An O atom (in C2H7O2Si; bonded to C and Si; accepting an H bond from O) of the adsorbed product of the step O-SiMe(OMe)2* + H2O → O-SiMe(OH)(OMe)* + MeOH (earlier: SiMe(OMe)3 binds at O-H and loses OMe as MeOH) on amorphous SiO2 surface at a coverage of 4.1 OH per nm² (coverage 0.69 per nm²) was studied in r2SCAN+rVV10 (remark: one small patch, and a learned potential made the glass; the surface is metastable, as it has a lower form; the product may have lower forms), where its bond length O-C equals 1.43 Å, its bond length O-Si equals 1.66 Å, its hydrogen-bond length from H to its acceptor (accepted from O) equals 1.67 Å and its height above the adsorbate-free surface's top heavy atom equals 0.1 Å.
Within r2SCAN ΔSCF on r2SCAN+rVV10 geometries, a C atom (bonded to 2 H, C and P) of intact adsorbed BuPO3H2 on bare Ru(0001) (coverage 0.63 per nm²) (remark: not checked against measurements) is found to have a core-level C 1s binding-energy shift (relative to C bonded to 2 H, C and P in gaseous BuPO3H2, after adding the adsorbate-free surface's work function) of -0.78 eV, an initial-state part of the C 1s shift (relative to C bonded to 2 H, C and P in gaseous BuPO3H2, after adding the adsorbate-free surface's work function) of 1.29 eV and a final-state (screening) part of the C 1s shift (relative to C bonded to 2 H, C and P in gaseous BuPO3H2, after adding the adsorbate-free surface's work function) of -2.07 eV.
the surface reaction CH3NCH2CH(CH3)O* → CH3CHCH2NCH3* + O* over θ-CuAl2(101) (Al/Cu termination) was studied in optB88-vdW//rev-vdW-DF2 (remark: the same calculation in rev-vdW-DF2 missed its lab check), where its activation barrier from the adsorbed reactant equals 0.84 eV.
Within rev-vdW-DF2//r2SCAN+rVV10, the reaction O-Sn(NMe2)3* + H2O → O-Sn(NMe2)2(OH)* + HNMe2 (co-reactant's ligand exchange; following O-H* + Sn(NMe2)4 → O-Sn(NMe2)3* + HNMe2; the grafted Sn is bonded to one O and one OH of the surface) on hydroxylated wurtzite ZnO(0001) with 5.6×10¹⁴ cm⁻² bridging OH groups (1.08 nm² cell) (remark: not checked against measurements; the polar slab has an unscreened field) is found to have an adsorption energy before reaction (negative if bound) of -1.16 eV, a reaction energy (from the separated reactants to the separated products) of -0.10 eV, a reaction energy (from the separated reactants to the separated products, at the best site found) of -0.86 eV, a reaction energy (from the separated reactants to the adsorbed products, before desorption) of -1.00 eV and a desorption energy of the gaseous product of 0.90 eV.
Within r2SCAN+rVV10, the band of the Si-Cl stretch of Cl bonded to Si (4 modes per cell) on chlorine-covered (100) face of Si0.5Ge0.5 (2×1 phase, one Cl bound to each dimer atom) (1.2 nm² cell) (remark: one random arrangement of the alloy) is found to have a harmonic wavenumber of the band's lowest mode of 559 cm-1, a harmonic wavenumber of the band's highest mode of 575 cm-1, a harmonic wavenumber (as seen by a field normal to the surface) of 575 cm-1 and a harmonic wavenumber (as seen by a field parallel to the surface) of 560 cm-1.
Within r2SCAN+rVV10, dicobalt hexacarbonyl tert-butylacetylene adsorbed on chlorinated rutile TiO2(110), with 2.6 terminal Cl and 2.6 bridging Cl per nm² (coverage 0.44 per nm², intact) (remark: not checked against measurements; depends on the slab's thickness) is found to have an adsorption energy (negative if bound) of -1.42 eV.
Within r2SCAN with HSE06 band edges, Be-site Er in wurtzite beryllium monoxide (P63mc) (remark: an unsure finite-size correction; a charge may not be stable; the host's gap may be too narrow; the carriers probably lie mostly on the host's atoms; this method missed its lab check; 4f levels left out) is found to have a transition level above valence band (-2/-3) of 8.92 eV and a transition level below conduction band (-2/-3) of 0.64 eV.
The complex formed by Hf-site Al and Hf-site Ti in hafnium zirconate (HfZrO4) (Pc) (polar orthorhombic phase, Hf and Zr in alternate (001) planes, charge 0, spin 1/2, about C1 symmetry, nucleus: Hf with 7 O at 2.05 to 2.30 Å, 3.61 Å from the atom with the most spin) was studied in HSE06 (remark: a lower, rearranged state exists), where its net spin on the atom (in its Voronoi cell) equals 0.000 electrons.
Within CCSD(T)//ωB97X-D3(BJ), the gas-phase dissociative ionization e⁻ + Cu(OtBu) → Cu + OtBu⁺ (rearranged) + 2 e⁻ (remark: not checked against measurements) is found to have a thermochemical threshold energy at 0 K of 8.86 eV.
an individual Bi atom on the (211) surface of Mo was studied in RPBE (remark: the same calculation in r2SCAN+rVV10 missed its lab check on metal adatoms), where its adsorption energy from the free atom (negative if bound) equals -4.055 eV.
Within LDA, a CaTiO3–CaHfO3 perovskite superlattice with (111) orientation (1 and 1 cation planes in turn, stress-free) (remark: not checked against measurements) is found to have an energy relative to 0.5 perovskite CaTiO3 + 0.5 perovskite CaHfO3 of 62.8 meV per formula unit.
Within r2SCAN, zirconium(III) nitride (ZrN) (Fm-3m) (in compression along [110], other stresses relaxed) is found to have a strain energy (at 0.8% compressive strain) of 0.9 meV/atom, a strain energy (at 2% compressive strain) of 5.5 meV/atom, a strain energy (at 4% compressive strain) of 22.9 meV/atom, a strain energy (at 6% compressive strain) of 54.0 meV/atom, a strain energy (at 8% compressive strain) of 101.0 meV/atom and a strain energy (at 10% compressive strain) of 165.1 meV/atom.